Calculated properties

formula & case & method & remark & energy change on moving the solute from its most stable bulk Ru site to the most stable segregation site (negative if bound) [eV] \\
\hline
Ti at the symmetric tilt GB in hcp Ru with boundary plane (11$\bar{2}$1) and tilt axis [1$\bar{1}$00] & with 1.19 solute atoms per square nanometre & DFT (r2SCAN) & this method missed its lab check & -0.43 \\